Computed values

PBE0-D3(BJ)//ωB97X-D3(BJ) predicts that the gas-phase dissociative electron attachment e⁻ + AlMe(OH)2 → AlMe(OH) + OH⁻ (remark: not checked against measurements) has a 0 K thermochemical threshold energy of 3.72 eV.
rev-vdW-DF2 predicts that an adlayer of SiH3 on the Si-terminated (110) surface of Mo3Si (1.35 nm² cell) has a work function for an areal density of 4.4 adsorbates per nm² of 4.10 eV, an average net Bader charge on each adsorbate at 4.4 nm^-2 of -0.28 e, a work function for an areal density of 5.9 adsorbates per nm² of 4.44 eV and an average net Bader charge on each adsorbate at 5.9 nm^-2 of -0.20 e.
optB88-vdW//rev-vdW-DF2 predicts that CH3 transfer from adsorbed Si(CH3)(OC(CH3)(CHC(CH3)(O))) to the Mo(110) surface leaving adsorbed SiOC(CH3)(CHC(CH3)(O)) (remark: not checked against measurements) has a ΔE_rxn (species adsorbed separately) of 0.36 eV.
DD-PBE0 on HSE06 geometries gives the vacancy–W complex (VIn–WIn) in indium gallium zinc oxide (P2/m) (Ga and Zn ordered in rows, charge +2, spin 1, on the In site with 6 O at a mean 2.19 Å and the In site with 6 O at a mean 2.19 Å, about C2 symmetry, nucleus: O with 2 Ga at 1.90 Å and 1 Zn at 1.99 Å, 2.85 Å from the atom with the most spin, mean of 2 alike) a ¹⁷O Fermi contact term of -1.88 MHz, a ¹⁷O dipolar hyperfine coupling T (A∥ = a_iso + 2T) of -2.38 MHz, a ¹⁷O quadrupolar coupling constant C_Q of 5.14 MHz and an integrated spin magnetization in the atom's Voronoi volume of 0.023 electrons.
optB88-vdW//rev-vdW-DF2 predicts that the dissociation of adsorbed PF into adsorbed F and P on Si-terminated hexagonal MoSi2(10-11) (remark: not checked against measurements) has a ΔE_rxn (species adsorbed separately) of -1.36 eV.
ωB97M-V//r2SCAN+rVV10 predicts that CF2 adsorbed on hydroxylated monoclinic HfO2(-111), with 2.3 terminal OH, 2.3 bridging OH and 2.3 H2O per nm² (coverage 0.76 per nm², intact) (remark: not checked against measurements; at best metastable, as a reacted form is lower in r2SCAN+rVV10; a bond of the surface opens) has an adsorption energy E_ads (negative = exothermic) of -1.46 eV.
RPBE//rev-vdW-DF2 predicts that the reaction CH2CHCHCH* + O* → CHCHCHCH* + OH* on the Ru(0001) surface has a ΔE‡ from the separately adsorbed reactants of 1.66 eV.
ωB97M-V//r2SCAN+rVV10 gives H2Se adsorbed on the clean, buckled-dimer Ge(100)-p(2×2) surface (coverage 0.78 per nm², intact) (remark: the same calculation in r2SCAN+rVV10 missed its lab check; at best metastable, as a reacted form is lower in r2SCAN+rVV10) an adsorption energy E_ads (negative = exothermic) of -0.82 eV.